Simulation summary

DFT (PBE) run on NaOH (space group Pbcm) finished: energy relative to the Cmcm structure = 7.51 meV/atom
optB88-vdW run on HfSi2 (space group No. 191) (remark: doubtful: it includes the strain energy of another functional's geometry) finished: energy relative to the Cmcm structure = 437.6 meV/atom
DFT-LDA run on cubic TlI (remark: doubtful: it includes the strain energy of another functional's geometry) finished: energy relative to the Cmcm structure = 20.28 meV/atom